[DFT-PBE] LuNi₂B₂C [I4/mmm]: volume = 10.6 Å³ per atom